Calculated properties

Calculations on Na3Pa2NpSe6 [C2/m] with r2SCAN+rVV10 yield a magnetisation of 0.30 T and a spin polarisation at Fermi level of 99 %.
Calculations on Tl3MnSn2Te6 [C2/m] with r2SCAN+rVV10 yield a magnetisation of 0.12 T and a spin polarisation at Fermi level of -8 %.
Calculations on TiMnIrZn [F-43m] with r2SCAN yield a magnetisation of 0.76 T and a spin polarisation at Fermi level of -15 %.
With r2SCAN, we obtain for Fe6Rh5Pd [Immm] a magnetisation of 1.84 T and a spin polarisation at Fermi level of -81 %.
Calculations on Ni6RhPd [P4/mmm] with r2SCAN yield a magnetisation of 0.77 T and a spin polarisation at Fermi level of -75 %.
With r2SCAN, we obtain for Cs3NpF6 [C2/m] a magnetisation of 0.18 T.
Calculations on Heusler Rh2MnGe [Fm-3m] with r2SCAN yield a magnetisation of 1.06 T and a spin polarisation at Fermi level of 83 %. Measurements on it find a saturation moment per atom of 1.16 μB (L2_1 Heusler).
Calculations on CuZnCr4S8 [F-43m] with r2SCAN yield a magnetisation of 0.53 T and a spin polarisation at Fermi level of 95 %.
With r2SCAN, we obtain for ZrTa3Ru4 [Pmmm] a magnetisation of 0.12 T and a spin polarisation at Fermi level of 31 %.
With r2SCAN, we obtain for U4As3N4 [Amm2] a magnetisation of 0.35 T and a spin polarisation at Fermi level of 85 %.
Calculations on VNi14Ga [P4/mmm] with r2SCAN yield a magnetisation of 0.44 T and a spin polarisation at Fermi level of -74 %.
Calculations on Ni13Zn3 [Amm2] with r2SCAN yield a magnetisation of 0.48 T and a spin polarisation at Fermi level of -67 %.